Computed values

KBiTi2O6 (Fm-3m) was studied in GLLB-SC (remark: doubtful), where its hole effective mass m_h* harmonically averaged over directions equals 1.441 m0.
Within DFT-LDA, monoclinic Al2GaB2N5 (#8) (uniaxial strain ε = -2% along [001]) (remark: doubtful) is found to have a hole effective mass m_h* harmonically averaged over directions of 0.869 m0.
tetragonal CdZnMg2O4 (#115) (ε = +2% along [110], all other strain components zero) was studied in GGA-PBEsol (remark: doubtful), where its hole effective mass m_h* harmonically averaged over directions equals 0.669 m0.
Ga2Al2SiO8 (Cm) (+1.5% biaxial strain in the (001) plane, other dimensions held) was studied in r²SCAN, where its hole effective mass m_h* harmonically averaged over directions equals 3.612 m0, its E_strained − E_unstrained equals 6.111 meV atom⁻¹ and its mean in-plane stress σ_∥ (positive = tensile) equals 6.771 GPa.